When Ge substituting for Al next to Zn substituting for Al (GeAl–ZnAl) in aluminum nitride (AlN) (charge +1, spin 1/2, about C1 symmetry, nucleus: Al with 4 N at 1.86 to 1.90 Å, 1.9 Å from the atom with the most spin) is calculated with r2SCAN on HSE06 geometries, the quadrupole coupling eQVzz/h of ²⁷Al is -3.71 MHz and the net spin on the atom (in its Voronoi cell) is -0.002 electrons.